We ran LDA on r²SCAN+rVV10 geometries on a free-standing (001) slab of antipolar orthorhombic (Pbca) Hf0.5Zr0.5O2 with 6 cation layers (indexed on a 10.0 × 5.2 × 5.1 Å cell, Hf and Zr in alternate planes, bare, doped with 1 La for Hf and 1 interstitial H per 53 Å² cell, dopants in the second cation layer) (remark: the same calculation in r2SCAN+rVV10 missed its lab check; includes a rearrangement of a face with the dopants in the middle) and found that its segregation energy relative to the film center (negative if favorable) is -0.912 eV per La.